First-principles data

At the PET-OMat-S (machine-learned potential) level, Sb substituting for Ge (site 1 of 2) in SnGe2SiO8 (Imm2) (1 in 6) shows a ΔE_sub of 1.54 eV.
According to r2SCAN, a manganese substitutional on nickel in monoclinic NiCoTiSi6 (Cm) (1 in every 4 substituted) (remark: doubtful: it includes the strain energy of another functional's geometry) has a ΔE_sub of 1.63 eV.
According to r²SCAN+SOC, a tungsten substitutional on niobium in hexagonal MoNbN2 (P-6m2) (1 in every 8 substituted) (remark: doubtful: it includes the strain energy of another functional's geometry) has a ΔE_sub of 1.99 eV.
At the PBE level, a mercury substitutional on gallium (site 2 of 4) in trigonal Ga4B2P5Sb (P3m1) (1 in every 16 substituted) (remark: doubtful) shows a ΔE_sub of 1.74 eV.
At the RPBE level, Si substituting for N (site 1 of 3) in YSc4N5 (R-3m) (1 in 15) (remark: doubtful: it includes the strain energy of another functional's geometry) shows a ΔE_sub of 6.28 eV.
At the r2SCAN level, a nitrogen substitutional on oxygen in tetragonal caesium superoxide (I4/mmm) ((001)-oriented, in-plane biaxial strain of -2%, 1 of 16 sites doped) shows a ΔE_sub of 1.14 eV.
At the PET-OMat-S+D3(BJ) (machine-learned potential) level, Se substituting for P (site 2 of 4) in Al6P4AsSb (Cm) (1 in 12) shows a ΔE_sub of -0.01 eV.
At the PBE level, Ga substituting for Sn in Sn3SiC4 (P-43m) (1 in 12) (remark: doubtful) shows a ΔE_sub of 0.09 eV.
At the PBE level, Ge substituting for Al in InAl3As4 (P-43m) (1 in 12) shows a ΔE_sub of 1.67 eV.
At the LDA level, In substituting for Nb in NbMoS4 (P-6m2) (1 in 4) (remark: doubtful: it includes the strain energy of another functional's geometry) shows a ΔE_sub of 4.41 eV.
According to PBE, a gallium substitutional on silicon (next to 6 Co, 1 Rh and 6 Si) in rhombohedral Co3RhSi4 (R3) (1 in every 16 substituted) has a ΔE_sub of 0.56 eV.
At the PET-OMAD-S (machine-learned potential) level, a niobium substitutional on vanadium in tetragonal CoVSi (I-4m2) (1 in every 8, with -1% equibiaxial strain parallel to (001) in the ordered crystal's frame) shows a ΔE_sub of 0.01 eV.
According to PW91, Zr substituting for Ti (site 1 of 2) in HfTi3N4 (Cmmm) (1 in 12) (remark: doubtful: it includes the strain energy of another functional's geometry) has a ΔE_sub of 0.19 eV.
At the PET-MAD-S 1.6 (machine-learned potential) level, an indium substitutional on silver in orthorhombic Sn2Cu5Ag (Pmm2) (1 in every 4 substituted) shows a ΔE_sub of 0.34 eV.
At the PBE level, a zinc substitutional on gallium in rhombohedral Pb2GaHg2Pt (R-3m) (1 in every 4 substituted) (remark: doubtful) shows a ΔE_sub of 0.06 eV.
At the optB88-vdW level, an arsenic substitutional on selenium (site 2 of 5) in trigonal ordered TaWSe2.5Te1.5 (P3m1) (1 in every 15 substituted) shows a ΔE_sub of 1.64 eV.